Simulation summary

a-HfO₂ (6.7 OH/nm²), reaction C6H15OSi* + H2O → C6H16OSi + OH* at a full inhibitor layer of butyl(dimethylamino)dimethylsilane (bound by SiMe2(nBu)(NMe2) + H* → SiC6H15* + C2H7N; 2.5 per nm²), A = 1.19 nm² per cell | r2SCAN+rVV10 (remark: one patch of a glass that a learned potential made; other bonds change too) | product-state length of the newly formed O–Hf bond: 2.01 angstrom